First-principles data

Compound; Space group; Case; Functional; Remark; Result
MnRuBr6; C2/m, #12; -2.4% biaxial strain in the (010) plane, other dimensions held; LDA; -; "density of electronic states g(E) within roughly 0.2 eV on either side of the Fermi level 0.865 states/eV per atom; near-E_F spin polarization -5.67 %; maximum local spin moment 4.012 μ_B"
Mg3NbAu4; P4/mmm, #123; -1% biaxial strain in the (001) plane; HISS+SOC; doubtful: the k-mesh, or the interpolation on it, may be too coarse; density of electronic states g(E) within roughly 0.2 eV on either side of the Fermi level 0.336 states/eV per atom
Au2Ag2Ga; C2/c, #15; -; r²SCAN; -; density of electronic states g(E) within roughly 0.2 eV on either side of the Fermi level 0.303 states/eV per atom
ZrGa3; I4/mmm, #139; -; LDA (VWN); -; "density of electronic states g(E) within roughly 0.2 eV on either side of the Fermi level 0.284 states/eV per atom; mean Fermi speed 7.275 10⁵ m/s"